tetragonal AuPt [P4/nmm], neutral missing Au atom (v_Au), 36-atom simulation cell, Au-rich chemical potentials by PBEsol => E_f 0.9 eV
tetragonal InAgZr2 [P4/mmm], neutral missing Zr atom (v_Zr), supercell size: 32 atoms by PBEsol => electronic DOS in a window of about ±0.4 eV centered on the Fermi energy 0.825 states/eV per atom
monoclinic GaBa2Te4 [P21/m] by HSE06 (remark: doubtful) => electronic DOS in a window of about ±0.4 eV centered on the Fermi energy 0.016 states/eV per atom
tetragonal AlSc2Y [P4mm], substitutional Sn on the Al site (Sn_Al), 1-in-8 replacement by r²SCAN+rVV10 => electronic DOS in a window of about ±0.4 eV centered on the Fermi energy 1.114 states/eV per atom